Computed values

La₆Ru₃I₂ in P3̄m1 by r²SCAN+rVV10 -> average volume per atom 30.8 Å³/atom